DFT results

| Compound | Space group | System | Functional | Result |
|---|---|---|---|---|
| stannite-type copper zinc tin selenide | - | H_i | r2SCAN, against HSE06's band edges | formation energy of interstitial H⁺ at the valence-band top 1.19 eV |
| (001)-oriented Lu6Y6Ni2CuGa3Ge6 surface | P2_1/m | - | RPBE | adsorption energy of whole N2 in RPBE -1.32 eV |
| Sr2ScTaO6 | P21/c | - | r2SCAN | formation energy -3.5 eV per atom |
| SrCu7O12 | Im-3 | - | r2SCAN | bulk modulus 193 GPa |
| (0001)-oriented CsScTa2S6 surface | P6_3/mcm | - | r2SCAN | surface energy 0.2 J/m² |
| TaNi2Ru | Cmcm | - | r2SCAN | volume 13 Å³ per atom |
| TiCd3 | P6_3/mmc | - | r2SCAN | density 7.91 g/cm³; energy above competing phases 66 meV/atom; cohesive energy 1.94 eV/atom; states at Fermi level 0.45 per eV per atom |
| CuPdSi2O6 | Pmma | - | r2SCAN+U+rVV10 | magnetic moment 0.0 μB per atom |